First-principles data

Within r2SCAN+D3(BJ), a neutral S vacancy defect (v(S)) in Bi₂Cu₂LaO₄S₂ (I4/mmm) (simulation box of 33 atoms) is found to have an average outward displacement of the defect's nearest neighbors of 0.335 Å and a maximum atomic displacement in the host lattice of 0.349 Å.
Within GGA-PBEsol, neutral As on the Al site (As(Al)) (site 4 of 6) in Al₆As₃P₂Sb (Pmm2) (simulation box of 24 atoms) is found to have an average outward displacement of the defect's nearest neighbors of 0.114 Å and a maximum atomic displacement in the host lattice of 0.124 Å.
Neutral As on the In site (As(In)) in As₃Ga₃InP (Pmm2) (simulation box of 32 atoms) was studied in r²SCAN, where its average outward displacement of the defect's nearest neighbors equals 0.000 Å and its maximum atomic displacement in the host lattice equals 0.037 Å.
Within r²SCAN, neutral Al on the Ga site (Al(Ga)) (site 4 of 5) in AlAs₄Ga₅P₂ (Pmm2) (simulation box of 24 atoms) is found to have an average outward displacement of the defect's nearest neighbors of 0.000 Å and a maximum atomic displacement in the host lattice of 0.003 Å.
A neutral Pd-on-Y antisite in YPdBC (P4/nmm) (32-atom cell) was studied in r²SCAN, where its average outward displacement of the defect's nearest neighbors equals 0.073 Å and its maximum atomic displacement in the host lattice equals 0.143 Å.
A neutral Ta vacancy defect (v(Ta)) in tantala (Ta₂O₅) (Cmmm) (simulation box of 28 atoms) was studied in r²SCAN, where its average outward displacement of the defect's nearest neighbors equals -0.082 Å and its maximum atomic displacement in the host lattice equals 1.286 Å.
Within r²SCAN, a neutral Cu-on-Al antisite in CrCuAl2 (P4/mmm) (32-atom cell) is found to have an average outward displacement of the defect's nearest neighbors of -0.016 Å and a maximum atomic displacement in the host lattice of 0.032 Å.
A neutral Si vacancy (site 4 of 5) in Sn7Si5 (Pm) (24-atom cell) was studied in r²SCAN, where its average outward displacement of the defect's nearest neighbors equals -0.280 Å and its maximum atomic displacement in the host lattice equals 0.432 Å.
Neutral Ta on the Hf site (Ta(Hf)) in HfSe₄Ta (P3̄m1) (simulation box of 36 atoms) was studied in r2SCAN+D3(BJ), where its average outward displacement of the defect's nearest neighbors equals -0.035 Å and its maximum atomic displacement in the host lattice equals 0.040 Å.
Within HSE, neutral Mg on the Pb site (Mg(Pb)) (site 1 of 2) in MgPb₄Se₅ (C2/m) (simulation box of 30 atoms) is found to have an average outward displacement of the defect's nearest neighbors of -0.218 Å and a maximum atomic displacement in the host lattice of 0.223 Å.
A neutral Rb vacancy in RbFe2Te3 (Cmcm) (24-atom cell) was studied in GGA-PBEsol, where its average outward displacement of the defect's nearest neighbors equals -0.005 Å and its maximum atomic displacement in the host lattice equals 0.115 Å.
Within r²SCAN, a neutral Mo vacancy in MoIr5Al4 (P4/mmm) (40-atom cell) is found to have an average outward displacement of the defect's nearest neighbors of -0.034 Å and a maximum atomic displacement in the host lattice of 0.118 Å.
A neutral Zn vacancy (site 5 of 6) in Zn6S4SeTe (Cm) (36-atom cell) was studied in r²SCAN, where its average outward displacement of the defect's nearest neighbors equals 0.029 Å and its maximum atomic displacement in the host lattice equals 0.117 Å.
Within r²SCAN, neutral Y on the Ga site (Y(Ga)) in Ga₂MgY₂ (P4/mbm) (simulation box of 30 atoms) is found to have an average outward displacement of the defect's nearest neighbors of 0.156 Å and a maximum atomic displacement in the host lattice of 0.275 Å.
A neutral Ge-on-Ca antisite in Ca4GeSe5 (I4) (30-atom cell) was studied in r²SCAN, where its average outward displacement of the defect's nearest neighbors equals -0.016 Å and its maximum atomic displacement in the host lattice equals 0.186 Å.
Within r²SCAN, neutral Mo on the Hg site (Mo(Hg)) in mercury(II) molybdate (HgMoO₄) (C2/c) (simulation box of 24 atoms) is found to have an average outward displacement of the defect's nearest neighbors of -0.023 Å and a maximum atomic displacement in the host lattice of 0.722 Å.
Within GGA-PBEsol, a neutral Mn-on-Pd antisite in MnFe11Pt2Pd2 (Amm2) (32-atom cell) (remark: doubtful) is found to have an average outward displacement of the defect's nearest neighbors of -0.050 Å and a maximum atomic displacement in the host lattice of 0.087 Å.
Within r²SCAN, a neutral N vacancy in HfMoN (P3m1) (27-atom cell) is found to have an average outward displacement of the defect's nearest neighbors of 0.094 Å and a maximum atomic displacement in the host lattice of 0.179 Å.
Within r²SCAN, a neutral O vacancy defect (v(O)) (4-fold site) in BaCo₂O₈P₂ (R3̄) (simulation box of 52 atoms) is found to have an average outward displacement of the defect's nearest neighbors of -0.122 Å and a maximum atomic displacement in the host lattice of 0.122 Å.
Within r²SCAN, a neutral N vacancy (next to 2 Hf, 2 Ti and 2 Zr) in Hf3Zr3Ti2N8 (Cm) (48-atom cell) is found to have an average outward displacement of the defect's nearest neighbors of 0.050 Å and a maximum atomic displacement in the host lattice of 0.078 Å.
Within r²SCAN, neutral Al on the Mo site (Al(Mo)) in Al₁₂Mo (Im3̄) (simulation box of 52 atoms) is found to have an average outward displacement of the defect's nearest neighbors of 0.080 Å and a maximum atomic displacement in the host lattice of 0.084 Å.
Neutral Fe on the Mg site (Fe(Mg)) in FeMgP₂Ru (I4̄m2) (simulation box of 25 atoms) was studied in r²SCAN (remark: doubtful), where its average outward displacement of the defect's nearest neighbors equals -0.014 Å and its maximum atomic displacement in the host lattice equals 0.045 Å.
A neutral Ta vacancy defect (v(Ta)) (14-fold site) in Si₄Ta₃Zr₂ (P2₁/c) (simulation box of 36 atoms) was studied in r²SCAN, where its average outward displacement of the defect's nearest neighbors equals -0.014 Å and its maximum atomic displacement in the host lattice equals 0.105 Å.
A neutral Ni vacancy defect (v(Ni)) in Fe₉NiPt₂ (P4/mmm) (simulation box of 48 atoms) was studied in GGA-PBEsol, where its average outward displacement of the defect's nearest neighbors equals -0.046 Å and its maximum atomic displacement in the host lattice equals 0.089 Å.
Within r²SCAN, a neutral P vacancy defect (v(P)) in PSnTe₂Y₄ (P2/m) (simulation box of 32 atoms) is found to have an average outward displacement of the defect's nearest neighbors of 0.153 Å and a maximum atomic displacement in the host lattice of 0.162 Å.
A neutral Ge vacancy defect (v(Ge)) (next to 1 Ge and 3 Si) in GeSi₂ (Amm2) (simulation box of 36 atoms) was studied in r²SCAN, where its average outward displacement of the defect's nearest neighbors equals -0.209 Å and its maximum atomic displacement in the host lattice equals 0.342 Å.
Within r²SCAN, a neutral Rh vacancy defect (v(Rh)) in InPRh₂ (Pmmn) (simulation box of 32 atoms) is found to have an average outward displacement of the defect's nearest neighbors of -0.047 Å and a maximum atomic displacement in the host lattice of 0.133 Å.
Neutral Pt on the Fe site (Pt(Fe)) (next to 13 Fe and 1 Pt) in Fe₈Pt (I4/mmm) (simulation box of 27 atoms) was studied in r²SCAN, where its average outward displacement of the defect's nearest neighbors equals 0.027 Å and its maximum atomic displacement in the host lattice equals 0.049 Å.
Neutral Te on the Se site (Te(Se)) in Bi₃SeTe₂ (P3̄m1) (simulation box of 36 atoms) was studied in r2SCAN+rVV10, where its average outward displacement of the defect's nearest neighbors equals 0.090 Å and its maximum atomic displacement in the host lattice equals 0.097 Å.
Within r²SCAN, a neutral Sr vacancy (9-fold site) in Sr8PtBi5 (I-4) (28-atom cell) is found to have an average outward displacement of the defect's nearest neighbors of 0.019 Å and a maximum atomic displacement in the host lattice of 1.829 Å.
Within r²SCAN, a neutral Ta vacancy (site 3 of 3) in TiTa3NbC5 (Cm) (30-atom cell) is found to have an average outward displacement of the defect's nearest neighbors of 0.064 Å and a maximum atomic displacement in the host lattice of 0.138 Å.
A neutral Fe vacancy defect (v(Fe)) in BaFeP (P4/nmm) (simulation box of 24 atoms) was studied in GGA-PBEsol, where its average outward displacement of the defect's nearest neighbors equals -0.074 Å and its maximum atomic displacement in the host lattice equals 0.112 Å.